Relaxed structures from a DFT study of CH3CHI adsorbed on Ru(0001) precovered with 2.0 CH2CHCHCH2 per nm²

They can include metastable forms and reference structures, such as a clean host or a free molecule. Learned potentials proposed many of the starting structures, and made any amorphous part.

A slab (C10H16IRu64), relaxed in rev-vdW-DF2 with the first 32 atoms held:
91
Lattice="10.8425 0 0 -5.4212 9.3898 0 0 0 22.5" pbc="T T F"
Ru 0 1.565 6
Ru 2.711 1.565 6
Ru 5.421 1.565 6
Ru 8.132 1.565 6
Ru -1.355 3.912 6
Ru 1.355 3.912 6
Ru 4.066 3.912 6
Ru 6.777 3.912 6
Ru -2.711 6.26 6
Ru 0 6.26 6
Ru 2.711 6.26 6
Ru 5.421 6.26 6
Ru -4.066 8.607 6
Ru -1.355 8.607 6
Ru 1.355 8.607 6
Ru 4.066 8.607 6
Ru 1.355 0.783 8.138
Ru 4.066 0.783 8.138
Ru 6.777 0.783 8.138
Ru 9.487 0.783 8.138
Ru 0 3.13 8.138
Ru 2.711 3.13 8.138
Ru 5.421 3.13 8.138
Ru 8.132 3.13 8.138
Ru -1.355 5.477 8.138
Ru 1.355 5.477 8.138
Ru 4.066 5.477 8.138
Ru 6.777 5.477 8.138
Ru -2.711 7.825 8.138
Ru 0 7.825 8.138
Ru 2.711 7.825 8.138
Ru 5.421 7.825 8.138
Ru 0.006 1.553 10.237
Ru 2.708 1.568 10.269
Ru 5.434 1.573 10.253
Ru 8.125 1.559 10.29
Ru -1.346 3.91 10.263
Ru 1.361 3.918 10.263
Ru 4.071 3.913 10.277
Ru 6.781 3.918 10.273
Ru -2.7 6.26 10.277
Ru 0.003 6.26 10.273
Ru 2.714 6.26 10.276
Ru 5.43 6.259 10.268
Ru -4.049 8.614 10.261
Ru -1.345 8.604 10.261
Ru 1.348 8.612 10.262
Ru 4.065 8.603 10.273
Ru 1.346 0.766 12.318
Ru 9.497 0.778 12.329
Ru 2.729 3.151 12.328
Ru 5.42 3.173 12.343
Ru 8.103 3.153 12.334
Ru 1.351 5.468 12.304
Ru 6.757 5.491 12.308
Ru -2.726 7.834 12.305
Ru -0.013 7.817 12.326
Ru 2.707 7.82 12.332
Ru 5.462 7.84 12.318
Ru 4.052 0.791 12.364
Ru 6.799 0.788 12.39
Ru 0.017 3.118 12.397
Ru -1.374 5.5 12.407
Ru 4.063 5.495 12.372
C -0.153 1.79 14.196
C 4.125 2.277 14.175
C -1.41 3.986 14.333
H 5.534 8.079 14.261
H 9.739 1.213 14.385
H 5.034 2.904 14.404
H 8.462 3.415 14.382
C 5.497 0.168 14.461
C 4.23 0.857 14.489
C -0.203 3.212 14.512
C 6.787 0.792 14.556
H 0.706 1.243 14.625
H 3.236 2.794 14.591
C -1.495 5.397 14.591
I 2.952 6.378 14.739
H 0.024 8.474 14.67
H 7.591 0.155 14.936
H -2.454 5.78 14.949
H 3.386 0.35 14.966
H 6.816 1.812 14.955
H 0.622 3.666 15.069
H -0.623 5.86 15.067
H 6.129 6.646 15.173
C 5.614 7.598 15.378
H -4.554 8.299 15.899
C 4.328 7.477 16.005
H 3.81 8.39 16.329

A slab (C10H16IRu64), relaxed in rev-vdW-DF2 with the first 32 atoms held:
91
Lattice="10.8425 0 0 -5.4212 9.3898 0 0 0 22.5" pbc="T T F"
Ru 0 1.565 6
Ru 2.711 1.565 6
Ru 5.421 1.565 6
Ru 8.132 1.565 6
Ru -1.355 3.912 6
Ru 1.355 3.912 6
Ru 4.066 3.912 6
Ru 6.777 3.912 6
Ru -2.711 6.26 6
Ru 0 6.26 6
Ru 2.711 6.26 6
Ru 5.421 6.26 6
Ru -4.066 8.607 6
Ru -1.355 8.607 6
Ru 1.355 8.607 6
Ru 4.066 8.607 6
Ru 1.355 0.783 8.138
Ru 4.066 0.783 8.138
Ru 6.777 0.783 8.138
Ru 9.487 0.783 8.138
Ru 0 3.13 8.138
Ru 2.711 3.13 8.138
Ru 5.421 3.13 8.138
Ru 8.132 3.13 8.138
Ru -1.355 5.477 8.138
Ru 1.355 5.477 8.138
Ru 4.066 5.477 8.138
Ru 6.777 5.477 8.138
Ru -2.711 7.825 8.138
Ru 0 7.825 8.138
Ru 2.711 7.825 8.138
Ru 5.421 7.825 8.138
Ru -1.348 3.899 10.244
Ru 4.069 3.914 10.25
Ru -1.345 8.591 10.24
Ru 0.011 1.562 10.268
Ru 2.717 1.558 10.257
Ru 5.423 1.566 10.259
Ru 8.133 1.551 10.27
Ru 1.371 3.909 10.265
Ru 6.793 3.919 10.278
Ru -2.709 6.258 10.273
Ru 0.011 6.26 10.273
Ru 2.715 6.25 10.273
Ru 5.428 6.254 10.283
Ru -4.065 8.604 10.29
Ru 1.354 8.606 10.266
Ru 4.071 8.612 10.286
Ru 1.322 0.795 12.331
Ru 6.793 0.806 12.307
Ru 9.492 0.811 12.332
Ru 0.018 3.138 12.324
Ru 5.43 3.12 12.295
Ru 8.098 3.085 12.329
Ru 1.358 5.474 12.329
Ru 4.049 5.451 12.315
Ru -2.706 7.833 12.337
Ru 0.011 7.84 12.334
Ru 4.089 0.772 12.396
Ru 2.725 3.137 12.398
Ru -1.333 5.487 12.383
Ru 6.758 5.47 12.387
Ru 2.699 7.843 12.353
Ru 5.414 7.843 12.364
C -0.172 4.628 14.149
C -1.417 8.731 14.146
H 9.397 1.015 14.302
H -0.145 3.509 14.339
H 8.187 3.455 14.32
C 8.15 4.589 14.28
H 1.848 1.024 14.44
C 2.83 1.559 14.37
H -2.387 8.186 14.366
C 4.01 0.752 14.516
C 6.868 5.185 14.548
C -1.439 5.267 14.489
H -0.555 8.147 14.539
C 2.818 2.986 14.572
H 0.721 5.098 14.603
I 3.994 7.281 14.729
H 6.081 4.506 14.895
H 4.876 1.168 15.04
H 1.922 3.404 15.036
H 3.744 3.41 14.98
H 6.875 6.15 15.069
H -1.437 6.173 15.102
C 9.508 0.796 15.484
H -0.244 0.747 15.622
H 2.265 9.041 15.808
H 9.099 1.713 15.94
C 3.361 9.007 15.885

A slab (C10H16IRu64), relaxed in rev-vdW-DF2 with the first 32 atoms held:
91
Lattice="10.8425 0 0 -5.4212 9.3898 0 0 0 22.5" pbc="T T F"
Ru 0 1.565 6
Ru 2.711 1.565 6
Ru 5.421 1.565 6
Ru 8.132 1.565 6
Ru -1.355 3.912 6
Ru 1.355 3.912 6
Ru 4.066 3.912 6
Ru 6.777 3.912 6
Ru -2.711 6.26 6
Ru 0 6.26 6
Ru 2.711 6.26 6
Ru 5.421 6.26 6
Ru -4.066 8.607 6
Ru -1.355 8.607 6
Ru 1.355 8.607 6
Ru 4.066 8.607 6
Ru 1.355 0.783 8.138
Ru 4.066 0.783 8.138
Ru 6.777 0.783 8.138
Ru 9.487 0.783 8.138
Ru 0 3.13 8.138
Ru 2.711 3.13 8.138
Ru 5.421 3.13 8.138
Ru 8.132 3.13 8.138
Ru -1.355 5.477 8.138
Ru 1.355 5.477 8.138
Ru 4.066 5.477 8.138
Ru 6.777 5.477 8.138
Ru -2.711 7.825 8.138
Ru 0 7.825 8.138
Ru 2.711 7.825 8.138
Ru 5.421 7.825 8.138
Ru 0.016 1.557 10.263
Ru 2.715 1.562 10.279
Ru 5.422 1.568 10.267
Ru 8.146 1.571 10.252
Ru -1.344 3.907 10.269
Ru 1.358 3.909 10.265
Ru 4.081 3.912 10.264
Ru 6.789 3.895 10.265
Ru -2.689 6.269 10.259
Ru 0.001 6.263 10.275
Ru 2.722 6.26 10.271
Ru 5.43 6.262 10.28
Ru -4.059 8.601 10.283
Ru -1.342 8.614 10.272
Ru 1.356 8.597 10.261
Ru 4.076 8.6 10.267
Ru 1.353 0.755 12.33
Ru 4.048 0.773 12.334
Ru 9.489 0.763 12.31
Ru 5.45 3.124 12.338
Ru 8.142 3.134 12.309
Ru -1.359 5.467 12.305
Ru 1.365 5.49 12.324
Ru 4.056 5.503 12.314
Ru 6.808 5.478 12.343
Ru -2.726 7.829 12.311
Ru 2.741 7.832 12.34
Ru 6.803 0.785 12.381
Ru -0.027 3.107 12.416
Ru 2.727 3.15 12.381
Ru -0.032 7.797 12.417
Ru 5.429 7.816 12.352
C 2.512 4.527 14.174
C 2.486 9.298 14.181
H 1.602 5.177 14.344
H 5.282 7.506 14.326
H 2.594 8.182 14.36
C -0.034 9.079 14.438
C 6.605 0.481 14.484
C 1.002 2.52 14.469
C 2.327 3.122 14.488
H 4.458 0.262 14.628
H 8.78 0.421 14.624
C -0.233 3.233 14.584
H 3.393 5.022 14.616
C -0.109 7.658 14.588
H 0.982 1.438 14.688
I 6.391 4.494 14.819
H -1.099 2.673 14.947
H -0.21 4.268 14.943
H -1.064 7.248 14.932
H 6.56 1.431 15.023
H 3.116 2.589 15.028
H 0.765 7.148 15.005
H -4.082 7.678 15.313
C 5.71 7.383 15.45
C 5.511 6.062 15.996
H 5.167 8.15 16.026
H 4.513 5.752 16.326

A slab (C10H16IRu64), relaxed in rev-vdW-DF2 with the first 32 atoms held:
91
Lattice="10.8425 0 0 -5.4212 9.3898 0 0 0 22.5" pbc="T T F"
Ru 0 1.565 6
Ru 2.711 1.565 6
Ru 5.421 1.565 6
Ru 8.132 1.565 6
Ru -1.355 3.912 6
Ru 1.355 3.912 6
Ru 4.066 3.912 6
Ru 6.777 3.912 6
Ru -2.711 6.26 6
Ru 0 6.26 6
Ru 2.711 6.26 6
Ru 5.421 6.26 6
Ru -4.066 8.607 6
Ru -1.355 8.607 6
Ru 1.355 8.607 6
Ru 4.066 8.607 6
Ru 1.355 0.783 8.138
Ru 4.066 0.783 8.138
Ru 6.777 0.783 8.138
Ru 9.487 0.783 8.138
Ru 0 3.13 8.138
Ru 2.711 3.13 8.138
Ru 5.421 3.13 8.138
Ru 8.132 3.13 8.138
Ru -1.355 5.477 8.138
Ru 1.355 5.477 8.138
Ru 4.066 5.477 8.138
Ru 6.777 5.477 8.138
Ru -2.711 7.825 8.138
Ru 0 7.825 8.138
Ru 2.711 7.825 8.138
Ru 5.421 7.825 8.138
Ru 8.138 1.545 10.229
Ru 2.701 1.567 10.24
Ru 0.001 1.574 10.297
Ru 5.442 1.568 10.261
Ru -1.36 3.913 10.262
Ru 1.351 3.907 10.271
Ru 4.079 3.9 10.27
Ru 6.783 3.911 10.273
Ru -2.708 6.261 10.273
Ru 0.005 6.25 10.277
Ru 2.707 6.263 10.269
Ru 5.437 6.258 10.268
Ru -4.061 8.603 10.275
Ru -1.354 8.601 10.258
Ru 1.356 8.606 10.276
Ru 4.08 8.6 10.268
Ru 1.346 0.778 12.323
Ru 4.088 0.774 12.327
Ru 6.788 0.773 12.326
Ru 9.503 0.759 12.34
Ru 2.75 3.154 12.326
Ru -1.328 5.501 12.335
Ru 1.338 5.491 12.315
Ru 4.06 5.489 12.324
Ru 6.753 5.486 12.345
Ru 0.024 7.804 12.309
Ru 5.442 7.847 12.319
Ru 5.36 3.128 12.359
Ru 8.117 3.127 12.372
Ru 0.031 3.16 12.426
Ru -2.683 7.813 12.379
Ru 2.695 7.809 12.352
C 8.258 1.658 14.117
C 4.06 2.554 14.222
C 2.934 0.27 14.318
H 9.167 1.01 14.336
H 6.47 5.705 14.289
H 1.937 0.784 14.381
H 3.068 3.039 14.443
C 4.085 1.102 14.465
H 7.362 1.136 14.52
C 8.379 3.066 14.476
C -1.175 3.733 14.466
C -2.495 8.22 14.509
C 0.095 3.088 14.603
H -1.212 4.818 14.675
I 3.293 6.534 14.742
H 4.819 3.135 14.774
H -1.565 7.807 14.926
H 4.957 0.672 14.969
H 0.104 2.064 14.989
H 7.559 3.55 15.011
H 0.91 3.711 14.981
H -3.389 7.831 14.995
C 6.14 5.825 15.458
H 5.462 7.936 15.575
H 5.768 4.819 15.702
C 5.186 6.879 15.685
H 7.099 6.007 15.968

A slab (C10H16IRu64), relaxed in rev-vdW-DF2 with the first 32 atoms held:
91
Lattice="10.8425 0 0 -5.4212 9.3898 0 0 0 22.5" pbc="T T F"
Ru 0 1.565 6
Ru 2.711 1.565 6
Ru 5.421 1.565 6
Ru 8.132 1.565 6
Ru -1.355 3.912 6
Ru 1.355 3.912 6
Ru 4.066 3.912 6
Ru 6.777 3.912 6
Ru -2.711 6.26 6
Ru 0 6.26 6
Ru 2.711 6.26 6
Ru 5.421 6.26 6
Ru -4.066 8.607 6
Ru -1.355 8.607 6
Ru 1.355 8.607 6
Ru 4.066 8.607 6
Ru 1.355 0.783 8.138
Ru 4.066 0.783 8.138
Ru 6.777 0.783 8.138
Ru 9.487 0.783 8.138
Ru 0 3.13 8.138
Ru 2.711 3.13 8.138
Ru 5.421 3.13 8.138
Ru 8.132 3.13 8.138
Ru -1.355 5.477 8.138
Ru 1.355 5.477 8.138
Ru 4.066 5.477 8.138
Ru 6.777 5.477 8.138
Ru -2.711 7.825 8.138
Ru 0 7.825 8.138
Ru 2.711 7.825 8.138
Ru 5.421 7.825 8.138
Ru 6.78 3.902 10.243
Ru 0.009 1.568 10.274
Ru 2.729 1.556 10.254
Ru 5.429 1.559 10.276
Ru 8.119 1.554 10.282
Ru -1.358 3.915 10.27
Ru 1.372 3.902 10.262
Ru 4.064 3.913 10.27
Ru -2.712 6.26 10.278
Ru -0.003 6.253 10.285
Ru 2.727 6.258 10.269
Ru 5.416 6.267 10.267
Ru -4.07 8.599 10.275
Ru -1.333 8.605 10.258
Ru 1.358 8.617 10.253
Ru 4.078 8.618 10.259
Ru 1.303 0.78 12.343
Ru 9.519 0.799 12.311
Ru -0.025 3.137 12.29
Ru 5.397 3.147 12.319
Ru 8.155 3.121 12.312
Ru 1.368 5.474 12.313
Ru 4.091 5.458 12.347
Ru -2.712 7.846 12.336
Ru 0.015 7.83 12.328
Ru 2.745 7.83 12.323
Ru 5.422 7.862 12.31
Ru 4.076 0.775 12.411
Ru 2.652 3.141 12.413
Ru -1.349 5.482 12.374
Ru 6.764 5.511 12.365
Ru 6.84 0.825 12.508
C 5.478 4.679 14.188
H 1.448 1.094 14.321
C 2.404 1.713 14.269
C 7.998 4.7 14.322
C -1.688 8.959 14.257
C 7.102 0.884 14.391
H 5.478 3.579 14.423
H 7.963 3.579 14.353
H -2.656 8.386 14.361
C 3.633 0.988 14.503
C -1.552 5.305 14.536
C 6.738 5.363 14.492
C 2.255 3.11 14.554
H 4.584 5.144 14.644
I 1.702 6.83 14.644
H 9.27 0.99 14.721
H -0.856 8.439 14.742
H 1.255 3.463 14.824
H -0.775 4.636 14.921
H 6.185 0.805 15.005
H -1.551 6.284 15.029
H 6.71 6.32 15.023
H 4.402 1.485 15.103
H 3.057 3.6 15.117
C 8.306 0.978 15.271
H 8.265 1.899 15.888
H 8.328 0.131 15.982
